Crystal & Symmetry & Case & Method & Computed band gap [eV] \\
\hline
Rb2AgCl7 & C2/m & (010) surface plane, 10.3 Å film & hybrid DFT (HSE06) & 1.67 \\